{"formula": "ordered Hg0.25Cd0.75", "sg": "P63/mmc", "xc": "r2SCAN+rVV10", "shear modulus G [GPa]": 15, "Young modulus [GPa]": 41}
{"formula": "Sc3SiSb", "sg": "I4/mmm", "case": "(001) surface", "xc": "r²SCAN", "surface formation energy [J m-2]": 0.48}